First-principles data

Formula	Case	Theory	Remark	Nuclear quadrupole coupling constant C_Q of ¹⁷O [MHz]	Quadrupolar asymmetry parameter ηQ
amorphous multicomponent oxide with In, Ga and Zn cations in a mole ratio of 2:1:1	O atom (neighbours Ga at 2.00 Å (which has 5 O), In at 2.06 Å (4 O), In at 2.27 Å (5 O), In at 2.31 Å (3 O); 2.82 Å from the defect) at an O vacancy holding one H (charge -1; as H on metal; the missing O was bonded to 4 In; nearest metals In at 1.9 Å, In at 2.4 Å, In at 2.7 Å, In at 2.9 Å and In at 3.5 Å)	LAK on r²SCAN geometries	such values missed their lab check; a learned potential made the glass; it may ionize in a larger cell; metals trap two of the electrons, and in HSE06 such forms are almost never as stable as charge +1	-3.40	0.71